Calculated properties

We ran DFT-HSE06 on B on Si's site next to Si on Hf's site in HfSiO4 (I41/amd) (charge -2, spin 1/2, about Cs symmetry, nucleus: O with 1 B at 1.54 Å, 1 Si at 1.75 Å and 1 Hf at 2.20 Å, 1.75 Å from the atom with the most spin, mean of 2 alike) and found that its local p-channel spin population (PAW-sphere projection) is 0.024 electrons. We ran r2SCAN ΔSCF on a Zn atom (with a share of the trapped electrons; neighbours O at 1.99, 2.03 and 2.15 Å; nearest metal Zn at 2.41 Å; 2.61 Å from the defect) at interstitial H (charge -1; as a hydroxyl; nearest metals Zn at 2.6 Å, Zn at 2.6 Å, Zn at 2.6 Å, Ga at 2.6 Å and Zn at 2.8 Å) in amorphous 1:3:6 indium-gallium-zinc oxide (remark: not checked against measurements; a learned potential made the glass; it may ionize in a larger cell; metals trap two of the electrons, and in HSE06 such forms are almost never as stable as charge +1; includes a lasting rearrangement of the glass; without the cell's charged background, about 0.2 eV higher per unit of positive charge) and found that its Zn 2p core-level binding energy shift relative to the Zn average in the defect-free film is 0.02 eV. We ran harmonic transition-state theory on optB88-vdW//rev-vdW-DF2 on the elementary step SiCl2* → SiCl* + Cl* on CoSi(100) (Co/Si termination, O precoverage 10.2 nm⁻²) (A = 1.17 nm²) (remark: the same calculation in rev-vdW-DF2 missed its lab check on clean surfaces' barriers; the saddle has no imaginary mode on a rigid slab; the surface itself rearranges; counts from the reactant's rearranged layer; may include a further rebuilding of the surface; any barrier to entering the layer is left out) and found that its log10(reaction probability per collision from the gas) at 300 °C, site blocking by the layer ignored is 0.0. We ran HSE06 on r2SCAN+rVV10 geometries on polar orthorhombic (Pca21) Hf0.5Zr0.5O2 with Ba on 3.12% of the cation sites and compensating vacancies on 1.56% of the O sites ((001) film at 0% biaxial strain, one quasi-random Zr16Hf15BaO63 cell, uniform polarization reversal with the polar and spacer layers swapping roles) (remark: not checked against measurements) and found that its energy barrier for polarization reversal is 58.7 meV per formula unit.